Crystal  System  Theory  Remark  d_min(W_ads-Mo_surf) [angstrom]  d_min(N_ads-Mo_surf) [angstrom]  Largest change in d(W–N) from the free to the adsorbed molecule [angstrom]  Largest change in d(C–N) from the free to the adsorbed molecule [angstrom]  Largest change in d(C–H) from the free to the adsorbed molecule [angstrom]
W(NtBu)2(NMe2)2 adsorbed on bare Mo(110)  coverage 0.65 per nm², intact  r2SCAN+rVV10  partly dissociated, with a bond stretched by over 18%; at best metastable, as a reacted form is lower in r2SCAN+rVV10  2.67  1.99  0.505  0.041  0.021